With hybrid DFT (HSE06), we obtain for the C_i–C_i complex in cubic diamond (C) a transition level above valence band (+1/0) of 0.32 eV, a transition level below conduction band (+1/0) of 4.98 eV, a transition level above valence band (0/-1) of 4.78 eV and a transition level below conduction band (0/-1) of 0.52 eV. With DFT (r2SCAN), we obtain for the F_O–V_Ge complex in alpha-quartz GeO2 [P3_121] (remark: F_O–v_Ge(+1) can rearrange into a lower defect; F_O–v_Ge can rearrange into a lower defect) a transition level above valence band (+1/0) of 1.85 eV. With DFT (r2SCAN), we obtain for the P_Se–Ta_W complex in 2H-Se2W a transition level above valence band (0/-1) of 0.12 eV and a transition level above valence band (-1/-2) of 0.51 eV. Calculations on V_S in ordered AgTe0.5S1.5 [Cc] (at (0.26, 0.46, 0.68), Wyckoff 4a) with hybrid DFT (HSE06) (remark: further charges may be stable) yield a transition level above valence band (+2/0) of 0.44 eV and a transition level below conduction band (+2/0) of 1.83 eV.